DFT results

1. NaInCl4 in C2/m, (100) surface: r2SCAN+rVV10 surface energy 0.09 J/m2
2. Ta9VO25 in I-4, Ge on V's site: the study of a defect (r2SCAN, against HSE06's band edges, with one trapped carrier's self-interaction removed) defect's formation energy in mid-gap, under the growth that favours it 0.35 eV
3. Ga$_{5}$As$_{3}$Se$_{3}$ in Pmm2, neutral Se monovacancy, under selenium-rich conditions: r2SCAN formation energy 1.98 eV
4. calcium diantimonide (CaSb$_{2}$) in C2/m: r2SCAN+rVV10 formation energy -0.63 eV/atom
5. TiOsSi in Ima2, (110) slab: r2SCAN surface energy 2.58 J/m2
6. Al$_{2}$SnO$_{5}$ in Cmcm: a calculation of effective masses (r2SCAN on HSE06's structure, without spin-orbit coupling) density-of-states mass of the electrons 0.41 mₑ, density-of-states mass of the holes 9.98 mₑ, mean hole mass 2.76 mₑ, electrons' least distance to the next band, among the states near their edge 1.38 eV, electron mass in the lightest direction 0.36 mₑ, electron mass in the heaviest direction 0.49 mₑ
7. Zr$_{3}$Ni$_{3}$N in Fd-3m: r2SCAN formation energy -0.83 eV/atom
8. lithium trivanadate (LiV$_{3}$O$_{8}$) in P2$_{1}$/m: HSE06 computed band gap 3.03 eV